First-principles data

DFT (LDA) gives a (100) slab of In$_{4}$SbSe$_{3}$ (space group I4/mmm) (5.9 Å film) a calculated E$_{g}$ of 0.0 eV. DFT-r2SCAN predicts that a (10$\bar{1}$0) slab of Co$_{3}$Ni$_{3}$Cu (space group P6$_{3}$/m) (11.3 Å film) has a calculated E$_{g}$ of 0.0 eV. MS-B86bl predicts that a (100) slab of CaRhNiSi$_{2}$ (space group I$\bar{4}$m2) (7.9 Å film) has a calculated E$_{g}$ of 0.0 eV. DFT-HSE06 predicts that a (110) slab of Zr$_{2}$TiNbN$_{4}$ (space group P4mm) (8.9 Å film) has a calculated E$_{g}$ of 0.0 eV.